Q: What does r2SCAN+rVV10 give for a free-standing (110) slab of polar orthorhombic (Pca21) HfO2 with 8 cation layers (polar axis c, at -3% biaxial strain, bare) (remark: not checked against measurements; it may have no barrier to the lower form; only metastable)?
A: The effective coordination number in cation layer 1 from the surface, averaged over both faces is 5.4, the effective coordination number in cation layer 2 from the surface, averaged over both faces is 6.7, the effective coordination number in cation layer 3 from the surface, averaged over both faces is 6.9 and the effective coordination number in cation layer 4 from the surface, averaged over both faces is 6.8.

Q: What does r2SCAN+rVV10 give for an unsupported (111) nanosheet comprising 5 cationic layers of orthorhombic Pbcn-ZrO2 (indexed on a 5.0 × 5.6 × 5.2 Å cell, with 2 × (O replaced by NH) on each face per 48 Å² cell) (remark: not checked against measurements; the Pbcn crystal isn't quite a minimum; it may have no barrier to the lower form; only metastable)?
A: The effective coordination number in cation layer 1 from the surface, averaged over both faces is 4.7, the effective coordination number in cation layer 2 from the surface, averaged over both faces is 5.7 and the effective coordination number in cation layer 3 from the surface, averaged over both faces is 5.7.

Task: estimate the r2SCAN+rVV10 result for a free-standing (-111) film of 5 cation layers cut from monoclinic (P21/c) Hf0.5Zr0.5O2 (Hf and Zr in alternate planes, with 4 × (O replaced by 2 F) on each face per 44 Å² cell) (remark: not checked against measurements).
Answer: eff. coordination no., cation layer 1 from the higher-vacuum-level side 6.6, eff. coordination no., cation layer 2 from the higher-vacuum-level side 6.8, eff. coordination no., cation layer 3 from the higher-vacuum-level side 6.7, eff. coordination no., cation layer 4 from the higher-vacuum-level side 6.7 and eff. coordination no., cation layer 5 from the higher-vacuum-level side 6.6